Formula & Symmetry & Case & Method & Result \\
\hline
GaAl2B3N6 & P31m, trigonal & - & PET-OMat-S (machine-learned potential) & bulk modulus 236 GPa \\
Ga2SeS & Pm, monoclinic & atomically thin sheet, 1 layer & r2SCAN+D3(BJ) & electron affinity 3.54 eV \\
Cr2VScO6 & R3, rhombohedral & neutral Sc on the vanadium site (Sc_V), 40-atom cell & DFT (r2SCAN) & net spin moment of the cell 18 μB; largest spin moment on one atom 2.532 μB \\
CaSr2BaO4 & P4/mmm, tetragonal & - & rSCAN & electron effective mass 0.53 m_e \\
TaW2Mo & F-43m & - & DFT (r2SCAN) & volume 16.2 Å³/atom \\
CoAsO4 & C2/m, monoclinic & atomically thin sheet, 1 layer & DFT (r2SCAN) & ionization potential 7.81 eV \\
rock-salt scandium nitride & Fm-3m, cubic & Re on the Sc site (Re_Sc), 1 in 16 & DFT (r2SCAN) & lattice constant a 4.473 Å; mean distance from the doped site to its 6 nearest neighbours 2.193 Å; change in volume per atom -1.642 % \\
Sn3Au2 (10-11) & R-3c, rhombohedral & 11.7 Å film & DFT (r2SCAN) & surface energy 0.47 J/m2 \\
Cd4HgSe5 & R3m & (11-20) surface, 4.3 Å film & DFT (LDA) & ionization potential 5.95 eV \\
Ga2InP2Sb & Cm, monoclinic & - & MACE-MPA-0 (machine-learned potential) & formation energy -0.23 eV/atom \\
Tb2Ba3O5Cl2 & I4/mmm, tetragonal & Sr on the Tb site (Sr_Tb), 1 in 4 & DFT-PBEsol & net spin moment of the cell 19 μB; largest spin moment on one atom 6.050 μB \\
GaIn3Mg4Ba2 & C222, orthorhombic & Ag on the In site (Ag_In) (5-fold site), 1 in 9 & DFT (r2SCAN) & density of states within about 0.4 eV of the Fermi level 0.556 states/eV per atom \\